Calculated properties

[RPBE//r2SCAN+rVV10] F-modified m-ZrO2(001) with 7.5 nm⁻² bridge-bonded F, after 2:1 F-for-O substitution of 2.8 O nm⁻², reaction O(surface) + F2(g) → 2 F(surface) + 1/2 O2(g), 1.07 nm² surface cell (remark: not checked against measurements; a rebuilt layer, which a real surface needn't reach): mean reaction energy between zero coverage and this coverage = -4.24 eV
[ωB97M-V/C-PCM//B3LYP-D4 with no outer waters] aqueous half-reaction [WOF2(OH)2]⁻ + H2O + H⁺ + e⁻ → [WF2(OH)3(H2O)]⁻ (remark: the same calculation in ωB97M-V/SMD missed its lab check): standard potential E° vs. SHE = -1.03 V